Task: estimate the r²SCAN+rVV10 result for B1-phase Zn$_{0.67}$Mg$_{0.33}$O with Sn occupying 2.08% of the cation sites and 2.08% of the cation sites vacant for charge compensation (fully relaxed Zn$_{30}$Mg$_{16}$SnO$_{48}$ supercell, one special quasi-random structure).
Answer: effective CN of Zn 5.9, mean bond length at Zn sites 2.125 Å, effective CN of Mg 5.9, mean bond length at Mg sites 2.101 Å, effective CN of Sn 5.9 and mean bond length at Sn sites 2.058 Å

Task: estimate the r²SCAN+rVV10 result for wurtzite ZnO with Hf on 2.08% of the cation sites and compensating vacancies on 2.08% of the cation sites (stress-free, one quasi-random Zn46HfO48 cell).
Answer: effective CN of Zn 4.0, mean bond length at Zn sites 1.965 Å, effective CN of Hf 4.7, mean bond length at Hf sites 2.022 Å, effective CN of O 3.9 and mean bond length at O sites 1.967 Å

Q: What does r²SCAN+rVV10 give for polar orthorhombic ZrO$_2$ (space group 29) with cation-site Zn at 3.12% and compensating O vacancies on 1.56% of the O sublattice (fully relaxed Zr$_{31}$ZnO$_{63}$ supercell, one special quasi-random structure)?
A: The effective CN of Zn is 5.0, the mean bond length at Zn sites is 2.085 Å, the effective CN of Zr is 6.7, the mean bond length at Zr sites is 2.142 Å, the effective CN of O is 3.4 and the mean bond length at O sites is 2.140 Å.

Q: What does r²SCAN+rVV10 give for cation-deficient wurtzite ZnO with 2.08% of cation sites vacant to compensate In on 4.17% of cation sites (fully relaxed Zn$_{45}$In$_2$O$_{48}$ supercell, one special quasi-random structure)?
A: The effective CN of Zn is 4.0, the mean bond length at Zn sites is 1.967 Å, the effective CN of In is 4.0, the mean bond length at In sites is 2.066 Å, the effective CN of O is 3.9 and the mean bond length at O sites is 1.970 Å.

Task: estimate the r²SCAN+rVV10 result for B4 ZnO with 2.08% Se occupancy of the anion site (no external stress, supercell composition Zn$_{48}$O$_{47}$Se).
Answer: effective CN of Zn 3.9, mean bond length at Zn sites 1.971 Å, effective CN of O 4.0, mean bond length at O sites 1.970 Å, effective CN of Se 4.0 and mean bond length at Se sites 2.336 Å

Task: estimate the r²SCAN+rVV10 result for hexagonal layered ZnO with the atomic layers fixed flat (in-plane lattice fixed to that of wurtzite (0001) at +1% biaxial strain).
Answer: effective CN of Zn 3.3, mean bond length at Zn sites 1.899 Å, effective CN of O 3.3 and mean bond length at O sites 1.899 Å

Q: What does r²SCAN+rVV10 give for Zn-substituted m-phase ZrO$_2$ (P21/c) with a Zn cation fraction of 3.12% and a compensating O-vacancy fraction of 1.56% (+2% biaxial strain relative to the polar phase's (111) plane, lowest-energy orientation for this phase, one Zr$_{31}$ZnO$_{63}$ SQS cell)?
A: The effective CN of Zn is 5.6, the mean bond length at Zn sites is 2.124 Å, the effective CN of Zr is 6.6, the mean bond length at Zr sites is 2.138 Å, the effective CN of O is 3.4 and the mean bond length at O sites is 2.135 Å.

Q: What does r²SCAN+rVV10 give for Zn-substituted m-phase Hf$_{0.5}$Zr$_{0.5}$O$_2$ (P21/c) with a Zn cation fraction of 3.12% and a compensating O-vacancy fraction of 1.56% (fully relaxed Zr$_{16}$Hf$_{15}$ZnO$_{63}$ supercell, one special quasi-random structure)?
A: The effective CN of Zn is 5.5, the mean bond length at Zn sites is 2.118 Å, the effective CN of Hf is 6.7, the mean bond length at Hf sites is 2.124 Å, the effective CN of Zr is 6.6 and the mean bond length at Zr sites is 2.136 Å.

Q: What does r²SCAN+rVV10 give for Sr-doped wurtzite ZnO with Sr on 16.7% of cation sites (fully relaxed Zn$_{40}$Sr$_8$O$_{48}$ supercell, one special quasi-random structure)?
A: The effective CN of Zn is 4.0, the mean bond length at Zn sites is 1.978 Å, the effective CN of Sr is 4.1, the mean bond length at Sr sites is 2.362 Å, the effective CN of O is 3.6 and the mean bond length at O sites is 1.993 Å.

Q: What does r²SCAN+rVV10 give for Li and In co-doped wurtzite ZnO (4.17% and 4.17% of cation sites, respectively) (fully relaxed Zn$_{44}$Li$_2$In$_2$O$_{48}$ supercell, one special quasi-random structure)?
A: The effective CN of Zn is 4.0, the mean bond length at Zn sites is 1.966 Å, the effective CN of Li is 4.0, the mean bond length at Li sites is 1.969 Å, the effective CN of In is 4.0 and the mean bond length at In sites is 2.058 Å.

Q: What does r²SCAN+rVV10 give for Cd-substituted ZnO in the zinc blende structure, with a Cd cation site fraction of 8.33% (fully relaxed Zn$_{44}$Cd$_4$O$_{48}$ supercell, one special quasi-random structure)?
A: The effective CN of Zn is 4.0, the mean bond length at Zn sites is 1.968 Å, the effective CN of Cd is 4.0, the mean bond length at Cd sites is 2.166 Å, the effective CN of O is 3.9 and the mean bond length at O sites is 1.977 Å.

Task: estimate the r²SCAN+rVV10 result for wurtzite ZnO with Ca on 16.7% of the cation sites (stress-free, one quasi-random Zn40Ca8O48 cell).
Answer: effective CN of Zn 4.0, mean bond length at Zn sites 1.974 Å, effective CN of Ca 4.0, mean bond length at Ca sites 2.210 Å, effective CN of O 3.8 and mean bond length at O sites 1.994 Å